MoReS4 (P-6m2), at 2 GPa | PBE+D3(BJ) | lattice constant a 3.115 Å | c lattice constant 11.73 Å | density ρ 6.911 g/cm^3 | mean NN distance 2.393 Å | shortest Mo–neighbor distance in the first coordination shell 2.391 Å | longest Mo bond length in the first coordination shell 2.391 Å
NiCuAl (P3m1) | PET-OMat-S (machine-learned potential) (remark: without LO-TO splitting) | highest phonon wavenumber at q = 0 (without LO–TO splitting) 337 cm⁻¹
ZnGeN2 (P3m1) | AM05 | computed bandgap energy 0.0 eV [measured: ZnGeN2 (Pna21): band gap = 3.2 eV]
MgCd2Zn3O6 (#8) | mBJ | hole effective mass (harmonic mean over directions) 1.105 m_0
Ge2SbInS5 (#156) | LDA | volume 20 Å3/atom
MgCr4S6 (#148) | PET-OMat-S (machine-learned potential) | K0 57 GPa
CoZr3Ni2Si3 (#156) | SevenNet-0 (machine-learned potential) (remark: doubtful: it relaxed to a cell whose proportions differ from the given one's by over 8%) | heat of formation -0.5 eV per atom
B2 NiGa (Pm-3m) | rev-vdW-DF2 (remark: without LO-TO splitting) | highest phonon wavenumber at q = 0 (without LO–TO splitting) 201 cm⁻¹
ZrTi3N4 (C2/m), +0.75% uniaxial strain along [001] | PET-MAD-S 1.6 (machine-learned potential) | volume 10 Å3/atom
HfTi2VO8 (#8) | SevenNet-0+D3(BJ) (machine-learned potential) | K0 165 GPa
Ag2MnSnO4 (#7) | PBE+U | lattice constant a 5.853 Å | unit-cell parameter b 6.012 Å | c lattice constant 9.379 Å | β angle of the conventional unit cell 128.1 deg
tungsten trisulfide (#74), -1% isotropic strain within the (010) plane | GFN1-xTB (tight binding) | volume 19 Å3/atom
Sn3Si7 (R3m), -1.6% biaxial strain in the (0001) plane | PBEsol (remark: without LO-TO splitting) | highest phonon wavenumber at q = 0 (without LO–TO splitting) 473 cm⁻¹
Li2PbTiO4 (I-4m2), at 6 GPa | PBE (remark: doubtful: the gap is so narrow that the bands may be inverted) | hole effective mass (harmonic mean over directions) 0.665 m_0
Mg6AlSn (#187), (11-20) in-plane biaxial strain of +2.25%, no out-of-plane cell relaxation | PBE | computed bandgap energy 0.0 eV
W7Mo (#115), [001] axis strained uniaxially by -1.6% | PET-OMAD-S (machine-learned potential) | volume 16 Å3/atom
YLuO3 (#156), (0001) in-plane biaxial strain of +3.6%, no out-of-plane cell relaxation | revTPSS | ΔE vs. the undeformed cell 38.49 meV per atom | mean in-plane stress (negative in compression) 12.44 GPa
8H-ZnS (P63mc) | PBEsol | effective mass of electrons 0.16 m_0 [measured: ZnS (hexagonal (C6v)): electron mass = 0.28 m_e (single crystal)]
Cu2Sc3GaO8 (#166), -1.5% isotropic strain within the (11-20) plane | r2SCAN | net magnetic moment μ 0.1 μB/atom
zirconium(IV) nitride (#227), constrained to the Sn3N4 lattice | rev-vdW-DF2 | computed bandgap energy 0.5 eV [measured: unstrained Zr3N4 (cubic Th3P4 type, I-43d): band gap = 1.6 eV (direct; spectroscopy combined with theory, soft X-ray spectroscopy)]
Ba2SnPbO6 (#123) | PBEsol | elastic constant C44 71.62 GPa | Poisson's ratio from the Hill-averaged bulk and shear moduli 0.242 | polycrystalline longitudinal sound velocity 5.486 km/s | polycrystalline transverse sound velocity 3.200 km/s | ΘD (elastic) 429.9 K
SbIn (#221), constrained to the RhIn lattice | PBE | mean NN distance 2.804 Å | ⟨dNN⟩ (Sb site, 8-fold coordination) 2.804 Å
ZnNiC2O6 (R-3) | vdW-DF-cx | net magnetic moment μ 0.2 μB/atom
Ni2AgSn (#225), +2.4% isotropic strain within the (110) plane | PBEsol | near-Fermi-level density of states (DOS, window half-width ≈ 0.2 eV) 0.568 states/eV per atom | mean magnitude of the group velocity on the Fermi surface 6.119 10⁵ m/s | ΔE vs. the undeformed cell 11.21 meV per atom | mean in-plane stress (negative in compression) 5.098 GPa